DFT results

Formula, Space group, Method, Result
tetragonal ZnLuNO, "P4/mmm, tetragonal", PET-OMat-S (machine-learned potential), shear modulus (Hill average) 108.5 GPa; Young's modulus (Hill average) 265.6 GPa; elastic constant C11 267.3 GPa; elastic constant C12 56.83 GPa; elastic constant C13 108.5 GPa; elastic constant C33 417.6 GPa
monoclinic AuCs4Br2Cl, "P2/m, monoclinic", GGA-PBEsol, shear modulus (Hill average) 5.64 GPa; Young's modulus (Hill average) 14.67 GPa; Poisson's ratio (Hill average) 0.300; longitudinal speed of sound in a polycrystal 2.148 km/s; transverse speed of sound in a polycrystal 1.147 km/s; elastic Debye temperature 107.5 K
tetragonal Al4Nb2La, "I4/mmm, tetragonal", MACE-MPA-0 (machine-learned potential), shear modulus (Hill average) 58.17 GPa; Young's modulus (Hill average) 147.3 GPa; elastic constant C11 165.1 GPa; elastic constant C12 78.61 GPa; elastic constant C13 64.06 GPa; elastic constant C33 202.0 GPa
trigonal RhLi2O2F, "P-3m1, trigonal", GGA-PBEsol, shear modulus (Hill average) 46.94 GPa; Young's modulus (Hill average) 122.5 GPa; elastic constant C11 203.0 GPa; elastic constant C12 90.83 GPa; elastic constant C13 57.61 GPa